Simulation summary

monoclinic RuPSe (P21/c, No. 14), positive charge carriers (holes) / HSE06 + spin-orbit coupling / Seebeck coefficient at 600 K (doping 1e+18 per cm³): 563 μV/K / Seebeck coefficient at 600 K (doping 1e+19 per cm³): 368 μV/K / Seebeck coefficient at 600 K (doping 1e+20 per cm³): 183 μV/K / Seebeck coefficient at 600 K (doping 1e+21 per cm³): 75 μV/K